Simulation summary

At the r2SCAN level, BaZnGaF7 (P21/c) shows a pressure coefficient of the band gap dE_g/dP of 38.1 meV/GPa, a calculated ∂Eg/∂(ln V) of -2.50 eV, a calculated direct band gap deformation potential ∂Eg,dir/∂ln V of -2.69 eV and a bulk modulus B of 65.7 GPa.